Simulation summary

1. calcite-type InBO3(10-14) surface, terminated by O over InBO: r2SCAN meta-GGA O surface-atom displacement along the outward normal, referenced to the slab center -0.01 Å